Calculated properties

| Compound | Symmetry | Case | Theory | Remark | Result |
|---|---|---|---|---|---|
| KInSbH | R3m | - | DFT (LDA) | - | average electron effective mass 0.05 m_e |
| Ru₂Y₂BSi₂ | C2/m | - | DFT (r2SCAN) | - | average DOS within approximately ±0.4 eV of the Fermi level 0.391 states/eV per atom |
| TiSi₃O₈ | P3 | - | HSEsol | - | calculated largest spacing between adjacent energy levels near the Fermi level 6.096 eV; calculated HOMO-LUMO gap 6.096 eV |
| HfBaAs₂O₈ | P3̄ | Bi_As, 25% Bi substitution | hybrid DFT (HSE06) | - | lattice parameter along the a axis 5.437 angstrom; c-axis lattice parameter 7.693 angstrom; mean dopant–neighbour distance over the 4 closest atoms 1.968 angstrom; atomic volume change ΔΩ/Ω_0 2.900 % |
| ScCa₂O₃ | - | slab cut parallel to the (001) plane, ≈10-Å-thick layer, film plane {110} in the underlying cubic frame | DFT (PBEsol) | - | lattice parameter along the a axis 3.249 angstrom; unit-cell edge length b 4.633 angstrom; mean NN distance 2.224 angstrom; distance between the outermost atomic planes 8.553 angstrom |
| HfBa₂Te₄ | P2₁/m | - | TM | - | calculated largest spacing between adjacent energy levels near the Fermi level 1.560 eV; calculated HOMO-LUMO gap 1.560 eV |
| (110) In₄MgCa₃ surface | P4/mmm | 13.1 Å thick film | DFT (r2SCAN) | doubtful: the cell's symmetry or starting geometry may have kept it from a lower structure | average DOS within approximately ±0.2 eV of the Fermi level 0.381 states/eV per atom |
| (100) ordered Sn₀.₅Ge₀.₅ surface | P2₁ | hydrogen-terminated film, 12.6 Å thick | PET-OMat-S (machine-learned potential) | - | surface energy γ relative to the bulk crystal and gas-phase H₂ 0.410 J m-2 |
| Ge₅Si₂C | Pm | - | hybrid DFT (HSE06) | - | average DOS within approximately ±0.4 eV of the Fermi level 0.052 states/eV per atom |
| (100) SnNi₂Tb₂ surface | P4/mbm | 7.2 Å thick film | DFT (PBEsol) | - | magnetic moment per atom 2.42 μB/atom |
| AlInCr₄C₂ | P6̄m2 | Va_Cr× (site 2 of 2), 32-site supercell, all Δμ = 0 relative to the elemental phases | MACE-MPA-0 (machine-learned potential) | - | defect formation enthalpy ΔH_f 1.84 eV |
| La3N2S | P-3m1 | (11-20) surface, 9.5 Å film | r2SCAN+SOC | - | specific surface energy 1.18 J m-2 |
| (100) ZnCu₂Y surface | Pnma | 10.2 Å thick film | DFT (PBEsol) | - | specific surface energy 1.53 J m-2 |
| Ir₃V | Pm3̄m | - | DFT (LDA) | - | average DOS within approximately ±0.4 eV of the Fermi level 0.692 states/eV per atom |
| ZrCu₂Sr₂Se₅ | C2/m | Seᵢ×, 30-site supercell, all Δμ = 0 relative to the elemental phases | hybrid DFT (HSE06) | doubtful: it includes the strain energy of another functional's geometry | defect formation enthalpy ΔH_f 1.52 eV |
| SrAu6Ge | R-3m | - | DFT (PBEsol) | - | C33 123.9 GPa; C44 1.56 GPa; Hill-averaged Poisson ratio 0.441 |
| BeMgSi₂As₃P | P1 | - | DFT (r2SCAN) | - | v_t (polycrystal) 3.617 km/s; Θ_D (elastic) 436.9 K |
| Ge₂O₃ | R3̄ | nanosheet, 1L nanosheet | DFT (LDA) | doubtful: it includes the strain energy of another functional's geometry | E_form -1.68 eV/atom |
| TaWMo | I4mm | - | EAM (force field) | - | cell volume per atom 16.4 Å³ per atom |
| Ir₂HfSc | I4/mmm | - | r2SCAN+D3(BJ) | - | average DOS within approximately ±0.2 eV of the Fermi level 0.415 states/eV per atom; mean Fermi velocity ⟨v_F⟩ 5.753 10⁵ m/s |
| Nb2MoGa2 | P4/mbm | - | SevenNet-0 (machine-learned potential) | - | E_form -0.32 eV/atom |
| Ga₃In₂PAs₄ | Cm | Va_Ga× (next to 2 As and 2 P), cell size N_atoms = 30 | HLE16 | - | calculated largest spacing between adjacent energy levels near the Fermi level 0.647 eV; calculated HOMO-LUMO gap 0.000 eV |
| RuZn4Cd2 | I4/mmm | - | DFT (r2SCAN) | - | average DOS within approximately ±0.4 eV of the Fermi level 0.355 states/eV per atom; energy of mixing ΔE_mix (reference states: RuZn₆ and RuCd₆, both in space group Fm3̄m) 70.49 meV per atom |
| Sn₆Ir₄Zr | - | slab cut parallel to the (001) plane, thickness ≈ 10 Å, indices referred to the ordered cell, Ge substituted for the outermost Sn | DFT (PBEsol) | - | mean NN distance 2.587 angstrom; distance between the outermost atomic planes 8.816 angstrom; distance from a substituent to the closest unsubstituted atom of the slab 2.527 angstrom |
| Pd₇NiPt₂La₂ | C2/m | - | DFT (PBEsol) | - | cell volume per atom 17.6 Å³ per atom |
| HfGe₃Si₂N₈ | R3m | Va_N× (next to 3 Ge and 1 Si), 28-site supercell, all Δμ = 0 relative to the elemental phases | BEEF-vdW | doubtful: it includes the strain energy of another functional's geometry | defect formation enthalpy ΔH_f 3.30 eV |
| TlRbO | C2/m | - | SevenNet-l3i5 (machine-learned potential) | - | E_form -0.96 eV/atom |
| (110) InPd₂Zr surface | P4/mmm | 4.8 Å thick film | DFT (r2SCAN) | - | average DOS within approximately ±0.2 eV of the Fermi level 0.823 states/eV per atom |
| Ti₃Ca₂BaF₁₈ | Immm | - | PET-MAD-S 1.6 (machine-learned potential) | doubtful: the cell and its end members may not have kept one structure | energy of mixing ΔE_mix (reference states: BaTiF₆ and CaTiF₆, both in space group Fm3̄m) 19.66 meV per atom |
| (110) ReSrF₆ surface | Fm3̄m | 9.2 Å thick film | r2SCAN+rVV10 | - | electron affinity χ 4.15 eV |
| Nb4O5 | P42/nmc | Se substituting for O (site 1 of 2), 1 in 20 | DFT (PBEsol) | - | substitutional energy 5.53 eV |
| Sc2In3GaN6 | Pm | neutral Sc vacancy (site 1 of 2), 24-atom cell, from the pure elements | DFT (r2SCAN) | - | defect formation enthalpy ΔH_f 9.59 eV |